DFT results

crystal; symmetry; method; result; measured
Nb₂Be₁₇; C2/m; r²SCAN; "mass density 3.31 g/cm^3; energy above the lowest-energy combination of other phases 37 meV atom⁻¹; cohesive energy 4.25 eV per atom; density of states at the Fermi level 0.19 per eV per atom"; Nb2Be17 (hR19, R-3m): density 3.23 g/cm³
NiAuBe; P4mm; r2SCAN+rVV10; net spin moment 0.00 μB/atom; -